Calculated properties

When FeOF in P-6m2 is calculated with r2SCAN+U, the maximum on-site magnetic moment is 3.84 Bohr magnetons, the J$_{s}$ is 0.00 T and the ferromagnetic stabilization energy relative to the lowest competing magnetic order is -266.3 meV per magnetic atom. As measured, FeOF (tetragonal, P42/mnm) has an ordered moment of 4.8 μB (for Fe, neutron diffraction). We ran r2SCAN+U on NdCuO$_{3}$ in Pbcm and found that its cell volume per atom is 13.3 Å^3/atom. When K$_{6}$Ag$_{6}$BrF$_{23}$ in Fmm2 is calculated with r²SCAN, the magnetic moment per atom is 0.00 μ_B/atom. When MnAu$_{6}$Zn in P6/mmm is calculated with r²SCAN, the theoretical bandgap is 0.00 eV. When Ru$_{2}$Ge in Pnma is calculated with r²SCAN, the magnetic moment per atom is 0.00 μ_B/atom. We ran r²SCAN on BaCu3NbO5 in P1 and found that its cell volume per atom is 14.2 Å^3/atom. When NbBeB in P$\bar{6}$m2 is calculated with r²SCAN, the compression modulus is 235 GPa. We ran HSE06 on MgAl$_{2}$TeSe$_{3}$ in R3m and found that its theoretical bandgap is 1.98 eV.